Simulation summary

| Compound | Space group | Case | Theory | Remark | Result |
|---|---|---|---|---|---|
| C<sub>4</sub>H<sub>6</sub>O<sub>2</sub> | Fdd2 | under 2 GPa pressure | MACE-MPA-0+D3(BJ) (machine-learned potential) | doubtful: it relaxed to a cell whose proportions differ from the given one's by over 8% | average volume per atom 8.8 A^3/atom |
| BaPbTa2O6 | P4/mmm | - | PBEsol | - | average volume per atom 13.4 A^3/atom |
| CGa<sub>2</sub>Mo<sub>2</sub> | P6<sub>3</sub>/mmc | - | HSE06 | - | average DOS within approximately ±0.2 eV of the Fermi level 0.276 states/eV per atom |
| C<sub>5</sub>Hf<sub>4</sub>Ta | I4/m | - | PET-OMat-S (machine-learned potential) | - | B<sub>0</sub> 247 GPa |